Task: estimate the rev-vdW-DF2 result for the reaction cyclo[CH(SiI)CHCHCHCH]* → (Cp)* + SiI* on Si-terminated CoSi2(111).
Answer: Si–C distance in the transition state, breaking bond 2.76 Å, ν‡ (magnitude of the imaginary frequency, fixed slab) 4 1/cm, q_ads(TS), net Bader charge -0.41 e and zero-point energy correction to the forward activation energy -0.03 eV

Q: What does LDA give for an R-type MoSe2 homobilayer with AbA BcB stacking (under a vertical pressure of 2 GPa, sites lettered from the bottom, anions in capitals) (remark: not checked against measurements)?
A: The theoretical VBM–CBM gap is 0.9 eV.

Q: What does r2SCAN ΔSCF give for a Ga atom (with a share of the trapped electrons; neighbours O at 1.87 and 1.94 Å; nearest metal Ga at 2.49 Å; 3.2 Å from the defect) at interstitial H (charge -1; as a hydroxyl; nearest metals Ga at 2.4 Å, Ga at 2.4 Å, Ga at 2.8 Å, Ga at 3.2 Å and Ga at 3.4 Å) in amorphous Ga2O3 (remark: not checked against measurements; a learned potential made the glass; metals trap two of the electrons, and in HSE06 such forms are almost never as stable as charge +1; includes a lasting rearrangement of the glass; without the cell's charged background, about 0.2 eV higher per unit of positive charge)?
A: The Ga 2p binding energy relative to the average for gallium in the defect-free film is 0.09 eV.

Q: What does RPBE ΔSCF on r2SCAN+rVV10 geometries give for a Cl atom (bonded to 3 Ir of the surface) of reacted SnCl4 (split into Cl3Sn (on Ir) and Cl (on Ir)) on bare Ir(111) (coverage 0.98 per nm²) (remark: its lab check passed, but had no case like this; other products may be lower)?
A: The Cl 2p3/2 core-electron binding energy (CEBE) from EF on a scale anchored to one measured line is 198.80 eV.

Q: What does r2SCAN+rVV10 give for the reaction Ru(tmm)(CO)3 → Ru(tmm)(CO)2* + CO (Ru(tmm)(CO)3 = tricarbonyl(trimethylenemethane)ruthenium) at a full inhibitor layer of (dimethylamino)trimethylsilane (bound by SiMe3(NMe2) + H* → SiC3H9* + C2H7N; 2.8 per nm²), less one molecule per cell, on a-SiO2 (4.1 OH/nm²) (1.45 nm² cell) (remark: one patch of a glass that a learned potential made; the slab has a lower form)?
A: The q_Bader of the reacting O atom at the transition state is -1.46 e, the q_Bader of the reacting Ru atom at the transition state is 0.87 e and the q_Bader of the reacting C atom at the transition state is 1.15 e.

Task: estimate the DD-PBE0 result for Cl on O's site in amorphous In-Ga-Zn oxide (In:Ga:Zn = 2:1:2) (at an O site originally bonded to Ga at 1.82 Å, In at 2.17 Å, In at 2.27 Å, In at 2.31 Å) (remark: a learned potential made the glass; not checked against measurements; one site in one model).
Answer: (1+/1-) transition level below the conduction band -0.70 eV

Q: What does r2SCAN+rVV10 give for the reaction HexSH → C6H13S* + H* (by S-H scission; HexSH = hexanethiol) on clean Mo(110) (1.12 nm² cell) (remark: not checked against measurements)?
A: The reaction energy before product desorption, relative to the separated reactants is -4.04 eV.

Q: What does RPBE//r2SCAN+rVV10 give for the reaction SnCl* + F* + HCl(g) → SnCl2* + HF(g) at a top Sn atom (originally bonded to 5 O and 1 F) on fluorinated rutile SnO2(110), with 9.3 F per nm² (1.29 nm² cell) (remark: not checked against measurements; a state may be metastable; sensitive to the slab's thickness)?
A: The ΔE_rxn for the ligand-uptake step is 1.98 eV.

Q: What does r2SCAN+rVV10 on rev-vdW-DF2 geometries give for an ordered monolayer of the thiol C2H6S (R-SH → RS* + H*, R = ethyl, H* on a surface anion) on bare monoclinic ZrO2(-111) substrate (remark: this kind of calculation missed its lab check; at one density or more, protons moved, so the layer isn't quite the equation's product)?
A: The preferred areal density based on per-molecule energy (2.25 versus 4.51) is 2.25 molecules/nm².

Q: What does r2SCAN+rVV10 give for Pt_6/(2×2)-O/Ru(0001) (θ_O = 0.25 ML, O at hcp sites) (lowest flat-lying form) (remark: the program warned about an electronic state; the slab's magnetism may be an artefact)?
A: The closest Pt···Pt contact within the cluster is 2.56 Å, the closest contact with a surface Ru atom is 2.59 Å, the Q_Bader of the cluster is -1.08 e, the ms of the cluster (Hirshfeld, net) is 0.0 μB and the adhesion energy from a single-point free-cluster reference at the supported geometry (positive if bound) is 15.81 eV.

Q: What does r2SCAN+rVV10 give for wurtzite Al0.67Sc0.33N with Y on 4.17% of the cation sites (stress-free, one quasi-random Al30Sc16Y2N48 cell, uniform polarization reversal through the layered hexagonal structure)?
A: The VTS per cation is 22.51 Å³, the axial ratio c/a of the saddle-point configuration is 1.278 and the theoretical VBM–CBM gap (at the transition state) is 1.8 eV.

Q: What does rev-vdW-DF2 give for the reaction CH3N(C)CH2CNCH3* + O* → CH3N(C)CH2CNCH2* + OH* on Ni(111) (remark: not checked against measurements)?
A: The reaction energy relative to isolated adsorbed species, without coadsorbate interactions is 0.65 eV.

Task: estimate the ωB97X-D3(BJ) result for gaseous AsMe2(NCO)⁻ (doublet, in loosely held pieces, anion of: (isocyanato)dimethylarsine).
Answer: ZPE 2.319 eV

Q: What does PBEsol give for randomly placed Cu atoms on Al sites in CuAl (space group C2/m) (3.0 per 100 lattice sites, or 6% of the Al sites)?
A: The rms displacement u_rms of atoms from their lattice sites is 0.06 Å and the largest principal strain against the perfect crystal at equal volume (in any cell, uncertain by up to 2 points) is 0.8 %.

Q: What does r2SCAN+rVV10 give for La-substituted wurtzite Al0.83Sc0.17N (4.17% cation-site substitution) (stress-free, one quasi-random Al38Sc8La2N48 cell, uniform polarization reversal through the layered hexagonal structure) (remark: not checked against measurements)?
A: The polarization reversal barrier is 207.2 meV per formula unit, the E_reversed − E_initial (dopants fixed in place) is 0.5 meV per formula unit and the ½ΔP on switching, c-axis component is 121.2 μC/cm2.

Q: What does r2SCAN+rVV10 give for a freestanding Hf0.5Zr0.5O2 membrane with (111) faces and 5 cation layers, derived from the polar oIII polymorph (Pca2_1) (polar axis c, Hf and Zr in alternate planes, with 4 × (O replaced by NH) on each face per 45 Å² cell) (remark: not checked against measurements; includes the effect of the field from its faces' net charge)?
A: The excess energy normalised to surface area, averaged over both sides, taking the crystal and free NH3 and H2O at 0 K as zero is 3.284 J/m^2, the relative energy (references: monoclinic P21/c bulk, free NH3 and free H2O, 0 K) is 969.1 meV per cation and the ΔE_rxn of the bare slab with NH3, evolving H2O, per O exchanged for NH (negative if exothermic) is 1.149 eV.

Task: estimate the harmonic transition-state theory on optB88-vdW//rev-vdW-DF2 result for the HI* + Cl* -> HCl* + I* step on the Cu(111) slab (remark: the same calculation in rev-vdW-DF2 missed its lab check on barriers; no saddle, as the path falls straight to the products).
Answer: log10(kf/s⁻¹) at 200 °C, per site at unit coverages 12.8, log10(kf/s⁻¹) at 300 °C, per site at unit coverages 12.6, log10(kf/s⁻¹) at 400 °C, per site at unit coverages 12.4 and log10(k_rev/s⁻¹) at 300 °C, per site at unit coverages 8.0

Task: estimate the harmonic transition-state theory on r2SCAN+rVV10//rev-vdW-DF2 result for the reaction Al(CH3)3* → Al(CH3)2* + CH3* on Al/Ni-terminated NiAl(110) precovered with 3.7 (Cp) per nm² (1.64 nm² cell) (remark: the same calculation in rev-vdW-DF2 missed its lab check on clean surfaces' barriers; the barrier may be too high, as the path starts above the reactants' lowest state; the saddle has no imaginary mode on a rigid slab; the saddle is mainly another motion than the bond's breaking; may be too fast, as any rise to the separated fragments isn't counted).
Answer: log10 of the probability of reaction per impinging gas molecule at 300 °C, provided the layer does not block it -12.7

Task: estimate the ωB97M-V//PBE0-D3(BJ) result for the gas-phase reaction V(NMe2)4 + HF → VF(NMe2)3 + HNMe2 (remark: not checked against measurements).
Answer: molar enthalpy of reaction, Δ_rH_m, at 298 K -79.3 kJ mol⁻¹, Gibbs energy change on reaction at 298 K and 1 bar -94 kJ mol⁻¹, Gibbs energy change on reaction at 500 K and 1 bar -104 kJ mol⁻¹ and Gibbs energy change on reaction at 700 K and 1 bar -114 kJ mol⁻¹

Task: estimate the binary-encounter-Bethe (BEB) theory on Hartree-Fock orbitals with an ωB97M-V threshold result for gaseous InHMeCl (name: chlorohydrido(methyl)indium) (remark: not checked against measurements).
Answer: total electron-impact ionization cross section at 100 eV 10.2 Å², total electron-impact ionization cross section at 200 eV 8.14 Å², total electron-impact ionization cross section at 500 eV 4.87 Å² and total electron-impact ionization cross section at 1000 eV 2.99 Å²

Q: What does r2SCAN+rVV10 give for initially bare β-Si3N4(10-10), after adsorbing 4.5 HF per nm² (1.32 nm² cell) (remark: a rebuilt layer, which a real surface needn't reach)?
A: The back bonds broken per computational cell is 3.

Task: estimate the ωB97X-D3(BJ) result for gaseous Ti(vinyl)(OMe)3⁻ (doublet, anion of: trimethoxo(vinyl)titanium).
Answer: net atomic charge of titanium in the Hirshfeld scheme 0.47 e, vinyl group Hirshfeld charge -0.42 e, least positive Hirshfeld partial charge on a methoxide ligand -0.38 e, most positive Hirshfeld fragment charge of a methoxo (OCH₃) ligand -0.34 e, Hirshfeld spin density on Ti 0.86 and Hirshfeld α − β electron population of the CH=CH₂ ligand 0.08

Task: estimate the HSE06 result for the V_O–V_Ti pair in rutile titanium dioxide (space group #136) (charge -1, spin 1/2, about C1 symmetry, nucleus: O with 3 Ti at 1.95 to 1.98 Å, 2.45 Å from the atom with the most spin) (remark: this charge is never the stable one).
Answer: smallest-magnitude principal value of the ¹⁷O hyperfine tensor -5.33 MHz, ¹⁷O HFC principal value Aii (second largest in magnitude) -5.56 MHz, ¹⁷O A-tensor eigenvalue of largest magnitude -58.5 MHz and A_iso^core(¹⁷O) 15.1 MHz

Task: estimate the optB88-vdW//rev-vdW-DF2 result for the reaction CHNH* → CNH* + H* on N-terminated ε-TaN(10-11) (remark: the same calculation in rev-vdW-DF2 missed its lab check).
Answer: activation energy (Ea) relative to the adsorbed reactant state 1.58 eV